amorphous InGaZnO4 (cooled at 270 K/ps), In atom (bonded to 5 O; 3.45 Å from the defect) at interstitial H (charge -1; as H on metal; nearest metals Zn at 1.6 Å, Ga at 2.4 Å, Ga at 2.6 Å, Zn at 3.3 Å and Zn at 3.4 Å) / DFT (r2SCAN) (remark: such values missed their lab check, which had only other elements; a learned potential made the glass; usually not the lowest form at this charge; includes a lasting rearrangement of the glass) / indium-115 quadrupolar coupling C_Q 339 MHz / asymmetry ηQ of the quadrupole coupling tensor 0.20
bare Ru(0001), Cl atom (bonded to Ti, and to Ru of the surface; one of 2 alike) of intact adsorbed TiCl4, coverage 0.99 per nm² / r2SCAN on r2SCAN+rVV10 geometries / net Bader charge of the chlorine atom in the ground state -0.59 e / atoms-in-molecules (AIM) charge on Cl with the core vacancy present and its charge counted -0.03 e / screening electrons gained by the adsorbate with the core hole (Bader count, which overstates charge transfer) 0.61
In-Ga-Zn oxide (amorphous, 1:3:6 metal atomic ratio), O atom (neighbours Zn at 1.82 Å (which has 4 O), Zn at 1.89 Å (4 O), Zn at 1.91 Å (4 O); 2.63 Å from the defect) at an O vacancy (charge +2; the missing O was bonded to 1 Ga and 2 Zn; nearest metals Zn at 1.9 Å, Ga at 2.4 Å, Zn at 2.5 Å, Ga at 2.8 Å and Zn at 3.6 Å), 1 eV broadening, energy scale calibrated to ZnO's measured peak / r2SCAN with a full core hole (remark: such values missed their lab check; a learned potential made the glass) / oxygen K-edge photoabsorption onset (defined by σ reaching 0.25 Mb) 531.27 eV / O K-edge XAS intensity-weighted average energy (IWAE, 528–548 eV) 539.08 eV / energy position of peak 1 of 4 in the O K-edge X-ray absorption near-edge structure 534.2 eV / O K-edge photoabsorption peak location (no. 2 of 4) 536.4 eV / oxygen K-edge NEXAFS peak position (3rd peak out of 4) 540.8 eV / energy of the 4th of 4 peaks in the oxygen K-edge X-ray absorption spectrum 543.0 eV
AlH3(NEtMe2) adsorbed on hydroxylated α-Al2O3(0001), with 15.3 bridging OH per nm², coverage 0.73 per nm², intact / RPBE-D3//r2SCAN+rVV10 (remark: not checked against measurements) / energy of adsorption, negative when adsorption is favorable -1.03 eV
CuAl₂ (copper dialuminide) [I4/mcm, No. 140], V_Cu–Br complex, Br next to 6 Al and 2 Cu, one Al atom moved from its own site to a site of Cu, including the vacancy's formation, Br taken from Br2 gas, removed Cu referred to the pure element / PBEsol on rescaled r2SCAN geometries (remark: not checked against measurements) / energy of solution ΔE_sol (ZPE not included) 2.34 eV / solution energy including r2SCAN zero-point energy 2.36 eV
elementary step Co(CH₃N(CH₂)CH₂CH₂N(CH₃)CH₃)Cl₂* → CoCl₂* + CH₃N(CH₂)CH₂CH₂N(CH₃)CH₃* over Al–Co-terminated CoAl(110) / optB88-vdW//rev-vdW-DF2 (remark: this method puts whole depositions too far uphill) / reaction energy for separately adsorbed reactants and products -0.01 eV
wurtzite AlN [P63mc], interstitial H, charge 0, spin 1/2, about C3v symmetry / r2SCAN on HSE06 geometries (remark: this charge is never the stable one) / total spin-up minus spin-down population of the Al atoms 0.07 electrons / total spin-up minus spin-down population of the H atoms 0.53 electrons / total spin-up minus spin-down population of the N atoms 0.40 electrons
F⁻-mediated splitting of Si(OH)₃-N(CH₃)₂ (SiCN model cluster) at its Si–N bond under aqueous conditions, 3 further explicit waters, etchant at 1 mol/L, associative path / DLPNO-CCSD(T)/CBS//B3LYP-D4 plus ωB97M-V/SMD solvation (remark: this method missed its lab check; the change with temperature is unreliable; ωB97M-V's Si-N barriers are far below those from measured etch rates) / log10(k_Eyring/s⁻¹) per bond at 80 °C with 1 mol/L etchant 3.4
α-quartz silicon dioxide [P3₂21, No. 154], Ge–N defect pair (Ge(Si)–N(O)), charge +1, C1 symmetry / DFT (r2SCAN) / bond length r(N–Si) in the defect centre 1.795 angstrom / net spin magnetic moment 2 Bohr magnetons
freestanding (0001)-oriented film of wurtzite GaN (P63mc, 3 cation layers thick), 2×2 cell, with 3 × (OH⁻ added on the positive face and H⁺ added on the negative face) per 35 Å² cell / LDA on r2SCAN+rVV10 geometries (remark: not checked against measurements) / surface energy γ (mean of both faces, relative to the crystal and free H2O at 0 K) 0.12 J m⁻² / excess energy over bulk wurtzite (space group P63mc) and isolated H₂O at 0 K 43.6 meV per cation
gas-phase reaction ReF2 → ReF + F / a collision-limit estimate on CCSD(T)//PBE0-D3(BJ) (remark: not checked against measurements; a ground state's spin is unsure) / log10 of an upper bound on the high-pressure rate constant in s⁻¹ at 200 °C -43.0 / log10 of an upper bound on the high-pressure rate constant in s⁻¹ at 300 °C -32.6 / log10 of an upper bound on the high-pressure rate constant in s⁻¹ at 400 °C -25.3
gas-phase reaction Al(CH3)3 + cyclo[NHSiH2NHSiH2] → Al(cyclo[NSiH2NHSiH2])(CH3)2 + CH4, second reactant: a molecular model of a silazane ring of two Si; surface modeled: silicon nitride / ωB97X-D3(BJ) / r(Al–N) for the bond formed in the first product 1.78 angstrom / Mayer bond order of the new Al-N bond in the first product 1.10 / Al Hirshfeld charge (first product) 0.61 e / H-C distance (new bond, second product) 1.10 angstrom / Mayer bond order of the new H-C bond in the second product 1.00